Computed values

Compound	Symmetry	Case	Method	Remark	Surface energy per unit area [J/m2]
BaSi2O2N2	P21/c, no. 14	(010) surface	DFT (r2SCAN)	-	0.72
CuZn2Al	Pmm2, no. 25	(001) surface	DFT (r2SCAN)	-	0.74
Hf2Zr2Hg2C3	R-3m, no. 166	(0001) surface	DFT (r2SCAN)	-	0.99
Na6SbP	I41/amd, no. 141	(110) surface	DFT (r2SCAN)	-	0.40
Mg8Cd7PbSn16P32	P-4, no. 81	(112) surface	DFT (r2SCAN)	may be polar	0.76
Mn2Ni2Sn3	Pnma	(001) surface	DFT (r2SCAN)	-	0.97
Pt5Ga3	Pbam, no. 55	(201) surface	DFT (r2SCAN)	-	1.23
Cu4SiP11	P-4, no. 81	(100) surface	DFT (r2SCAN)	-	0.79
Al13AsP10S3	P3, no. 143	(10-10) surface	r2SCAN+rVV10	-	0.99
Zr2Ni2H5	Amm2, no. 38	(104) surface, spin-unpolarized	DFT (r2SCAN)	-	1.43
(NH4)3KSn4F12	P1, no. 1	(101) surface	DFT (r2SCAN)	-	0.15
MgBeI4	I222, no. 23	(010) surface	r2SCAN+rVV10	-	0.11
HgBe2Te3	Imm2, no. 44	(132) surface	r2SCAN+rVV10	-	0.43
Ti(NO3)4	P21/c, no. 14	(011) surface	r2SCAN+rVV10	-	0.11
CdSnTe2	R3m, no. 160	(01-12) surface	r2SCAN+rVV10	-	0.34
Sr3Al2N4	Pnna, no. 52	(111) surface	r2SCAN+rVV10	-	1.27
MgCd4O5	C2/m, no. 12	(31-1) surface	DFT (r2SCAN)	-	1.05
SrNi7Al8	P4/mmm, no. 123	(001) surface, spin-unpolarized	DFT (r2SCAN)	-	1.25
GeTe2	P63mc, no. 186	(20-21) surface	r2SCAN+rVV10	-	0.26
YAgF4	Pnma	(101) surface	DFT (r2SCAN)	-	0.63
NpV2O6	C2/m, no. 12	(201) surface	DFT (r2SCAN)	-	1.02
Y5Ir4Ge10	P4/mbm	(101) surface	DFT (r2SCAN)	-	1.48
Zr3ON	R-3, no. 148	(0001) surface	DFT (r2SCAN)	-	1.79
Al2TeO6	P42/mnm, no. 136	(100) surface	r2SCAN+rVV10	-	1.97